Simulation summary

t-Hf0.5Zr0.5O2:Sr (P42/nmc) with 3.12% Sr on the cation sublattice and 1.56% charge-compensating V_O on the O sublattice, epitaxial constraint: polar phase (111), biaxial strain +2%, orientation of lowest energy for this phase, 1 SQS, Zr16Hf15SrO63 | r²SCAN+rVV10 (remark: the tetragonal cell is distorted, and is tetragonal only on average) | d_mean(Sr), bond length 2.497 Å
polar orthorhombic (Pca21) ZrO2 with Sr on 6.25% of the cation sites and compensating vacancies on 3.12% of the O sites, (001) film at -2% biaxial strain, one quasi-random Zr30Sr2O62 cell | r²SCAN+rVV10 | d_mean(Sr), bond length 2.441 Å